First-principles data

Rh(MeCp)(chd) adsorbed on Rh(211) precovered with 7.3 CO per nm², 1.78 nm² cell, chd: 1,3-cyclohexadiene | rev-vdW-DF2 | shortest Rh(adsorbate)–Rh(surface) bond length: 2.62 Å | shortest C-Rh distance (adsorbate C, surface Rh): 2.14 Å | longest rhodium-carbon bond length in the adsorbate: 2.42 Å | longest intra-adsorbate C-C bond length: 1.54 Å